Simulation summary

[DFT-r2SCAN] Pt5AgP2 in Immm, No. 71: heat of formation = -0.30 eV atom⁻¹
[DFT-r2SCAN] RuSbTe in Pmn21: heat of formation = -0.29 eV atom⁻¹